Calculations on BiMoS3 (P21/c) with r2SCAN+rVV10 yield a volume of 20 Å³ per atom.
With r²SCAN, we obtain for HfW2O6 (Pbcn) a volume of 11 Å³ per atom.
With r2SCAN+rVV10, we obtain for AuGaTiS4 (P21/c) a volume of 22 Å³ per atom.
With r²SCAN, we obtain for Ca2LuS3 (P-3m1) a volume of 22 Å³ per atom.
With r²SCAN, we obtain for Ga2 Hf1 O3 (P21/c, #14) a volume of 15 Å³ per atom.
With r²SCAN, we obtain for In2SiO3 (Pnma) a volume of 20 Å³ per atom.
With r2SCAN+rVV10, we obtain for Ag4 Pt1 Se3 (C2/c, #15) a volume of 20 Å³ per atom.
With r²SCAN, we obtain for Al2 Ir1 Rh1 (P4/mmm, #123) a volume of 13 Å³ per atom.
With r²SCAN, we obtain for Au1 Mg1 Ti2 (P21/m, #11) a volume of 18 Å³ per atom.
Calculations on Hf1 N3 Sn1 Y1 (Pnma, #62) with r2SCAN+rVV10 yield a volume of 16 Å³ per atom.
With r2SCAN+U+rVV10, we obtain for Cr1 F7 W1 (C2/c, #15) a volume of 14 Å³ per atom.
Calculations on F2 Se1 Zr1 (P-1, #2) with r2SCAN+rVV10 yield a volume of 17 Å³ per atom.